Calculated properties

| formula | space group | method | remark | result | observed |
|---|---|---|---|---|---|
| GaAgTe$_{2}$ | I-42d | rVV10 | without LO-TO splitting | top zone-centre optical mode 187 1/cm | - |
| Sr(N3)2 | Fddd | revPBE | - | electronic part of the relative permittivity (ε$_{el}$) 2.76 | - |
| hcp Zn | - | DFT (LDA) | - | cell length a 2.585 Å; c-axis lattice parameter 4.656 Å | a = 2.7 Å (hcp, 298 K) |
| AlB2-type TiB2 | P6/mmm | PET-OMATPES (a learned potential that was trained on r2SCAN), at its own relaxed structure and not DFT's | - | formation enthalpy -1.11 eV per atom | formation enthalpy -323.8 kJ/mol (298 K) |